{"formula": "LaCd", "sg": "#51", "xc": "r2SCAN", "remark": "the magnetic order is undecided", "magnetization M [Bohr magnetons per atom]": 0.15}
{"formula": "CaLa2GeCl4", "sg": "#166", "xc": "an independent-particle absorption spectrum (r2SCAN+rVV10, shifted to G0W0's gap)", "polarization anisotropy of the absorption onset [eV]": 0.20, "maximum theoretical power conversion efficiency (PCE) of a solar absorber layer 500 nm thick [%]": 25.3, "optical absorption coefficient α at 1064 nm [per μm]": 0.00, "refractive-index anisotropy at 1064 nm": 0.612, "n(1064 nm)": 3.02, "theoretical blueshift of the optical absorption onset from the electronic band gap [eV]": 0.26}